compound	case	method	remark	result
bare Co(0001)	Hf atom (in Cl3Hf; bonded to 3 Cl, and to 2 Co of the surface) of the adsorbed product of the step HfCl4 → HfCl3* + Cl*, coverage 1.19 per nm²	r2SCAN+rVV10	the product may have lower forms	shortest Hf–Cl bond length 2.35 angstrom; maximum Hf–Cl bond length 2.38 angstrom; minimum Hf–Co bond distance to the substrate 2.36 angstrom; Hf-Co bond length to surface (max) 3.13 angstrom; height h above the top non-H atom of the adsorbate-free slab 2.2 angstrom
adsorbate-free Ir(111)	Hf atom (in Cl3Hf; bonded to 3 Cl, and to 3 Ir of the surface) of the adsorbed product of the step HfCl4 → HfCl3* + Cl*, surface concentration Γ = 0.98 nm⁻²	r2SCAN+rVV10	the product may have lower forms	shortest Hf–Cl bond length 2.33 angstrom; maximum Hf–Cl bond length 2.41 angstrom; minimum Hf–Ir bond distance to the substrate 2.60 angstrom; Hf-Ir bond length to surface (max) 3.15 angstrom; height h above the top non-H atom of the adsorbate-free slab 2.4 angstrom
β-Si3N4(0001) with 6.0 NH2 and 6.0 NH per nm²	Hf atom (bonded to 4 Cl, and to N of the surface) of intact adsorbed HfCl4, coverage 0.67 per nm²	r2SCAN+rVV10	-	shortest Hf–Cl bond length 2.34 angstrom; maximum Hf–Cl bond length 2.36 angstrom; Hf–N bond length to the surface 2.34 angstrom; height h above the top non-H atom of the adsorbate-free slab 2.3 angstrom
hydroxylated α-Al2O3(0001) surface with 15.3 bridging OH groups per nm²	Hf atom (in Cl3Hf; bonded to 3 Cl, and to 3 O of the surface) of the adsorbed product of the step O-H* + HfCl4 → O-HfCl3* + HCl, surface concentration Γ = 0.73 nm⁻²	r2SCAN+rVV10	the product may have lower forms	shortest Hf–Cl bond length 2.40 angstrom; maximum Hf–Cl bond length 2.44 angstrom; minimum Hf–O bond distance to the substrate 1.98 angstrom; Hf-O bond length to surface (max) 2.25 angstrom; height h above the top non-H atom of the adsorbate-free slab 1.6 angstrom
bare (111) slab of bixbyite-phase In2O3	Hf atom (in Cl3Hf; bonded to 3 Cl, and to 2 O of the surface) of the adsorbed product of the step HfCl4 → HfCl3* + Cl*, surface concentration Γ = 0.56 nm⁻²	r2SCAN+rVV10	the product may have lower forms	shortest Hf–Cl bond length 2.32 angstrom; maximum Hf–Cl bond length 2.64 angstrom; minimum Hf–O bond distance to the substrate 1.98 angstrom; Hf-O bond length to surface (max) 2.11 angstrom; height h above the top non-H atom of the adsorbate-free slab 1.6 angstrom
GaN(0001) with its top Ga layer fully capped by OH and H2O in a 3:1 ratio	Hf atom (in Cl3Hf; bonded to 3 Cl, and to 3 O of the surface) of the adsorbed product of the step O-H* + HfCl4 → O-HfCl3* + HCl, surface concentration Γ = 0.95 nm⁻²	r2SCAN+rVV10	the slab has an unscreened polarization field; the surface is metastable, as it has a lower form; the product may have lower forms	shortest Hf–Cl bond length 2.34 angstrom; maximum Hf–Cl bond length 2.42 angstrom; minimum Hf–O bond distance to the substrate 2.13 angstrom; Hf-O bond length to surface (max) 2.21 angstrom; height h above the top non-H atom of the adsorbate-free slab 1.4 angstrom
p(2×2) asymmetric-dimer reconstruction of clean Ge(100)	Hf atom (in Cl3Hf; bonded to 3 Cl, and to 2 Ge of the surface) of the adsorbed product of the step HfCl4 → HfCl3* + Cl*, surface concentration Γ = 0.78 nm⁻²	r2SCAN+rVV10	the product may have lower forms	shortest Hf–Cl bond length 2.29 angstrom; maximum Hf–Cl bond length 2.44 angstrom; minimum Hf–Ge bond distance to the substrate 2.63 angstrom; Hf-Ge bond length to surface (max) 3.02 angstrom; height h above the top non-H atom of the adsorbate-free slab 1.3 angstrom
(OH + H)/Si(100)-(2×1) (one pair per dimer, all OH on one side of the row)	Hf atom (bonded to 4 Cl, and to 2 O of the surface) of intact adsorbed HfCl4, surface concentration Γ = 0.85 nm⁻²	r2SCAN+rVV10	-	shortest Hf–Cl bond length 2.33 angstrom; maximum Hf–Cl bond length 2.41 angstrom; minimum Hf–O bond distance to the substrate 2.37 angstrom; Hf-O bond length to surface (max) 2.38 angstrom; height h above the top non-H atom of the adsorbate-free slab 1.6 angstrom
adsorbate-free Ru(0001)	Hf atom (bonded to 4 Cl, and to 2 Ru of the surface) of intact adsorbed HfCl4, surface concentration Γ = 0.99 nm⁻²	r2SCAN+rVV10	-	shortest Hf–Cl bond length 2.34 angstrom; maximum Hf–Cl bond length 2.52 angstrom; minimum Hf–Ru bond distance to the substrate 2.54 angstrom; Hf-Ru bond length to surface (max) 3.05 angstrom; height h above the top non-H atom of the adsorbate-free slab 2.4 angstrom
pristine (001) facet of C54-type TiSi2	Hf atom (bonded to 4 Cl, and to 2 Si and 2 Ti of the surface) of intact adsorbed HfCl4, surface concentration Γ = 0.64 nm⁻²	r2SCAN+rVV10	the thin slab distorts; the surface is metastable, as it has a lower form; partly dissociated, with a bond stretched by over 18%	shortest Hf–Cl bond length 2.38 angstrom; maximum Hf–Cl bond length 2.74 angstrom; minimum Hf–Si bond distance to the substrate 2.61 angstrom; Hf-Si bond length to surface (max) 2.63 angstrom; Hf–Ti bond length to the surface 3.19 angstrom; height h above the top non-H atom of the adsorbate-free slab 2.2 angstrom
adsorbate-free W(110)	Hf atom (bonded to 4 Cl, and to 4 W of the surface) of intact adsorbed HfCl4, surface concentration Γ = 0.88 nm⁻²	r2SCAN+rVV10	-	shortest Hf–Cl bond length 2.34 angstrom; maximum Hf–Cl bond length 2.53 angstrom; minimum Hf–W bond distance to the substrate 2.76 angstrom; Hf-W bond length to surface (max) 3.23 angstrom; height h above the top non-H atom of the adsorbate-free slab 2.4 angstrom
bare rutile TiO2(110)	Hf atom (in Cl3Hf; bonded to 3 Cl, and to 3 O of the surface) of the adsorbed product of the step HfCl4 → HfCl3* + Cl*, coverage 0.87 per nm²	r2SCAN+rVV10	the product may have lower forms	shortest Hf–Cl bond length 2.32 angstrom; maximum Hf–Cl bond length 2.50 angstrom; minimum Hf–O bond distance to the substrate 2.03 angstrom; Hf-O bond length to surface (max) 2.32 angstrom; height h above the top non-H atom of the adsorbate-free slab 1.0 angstrom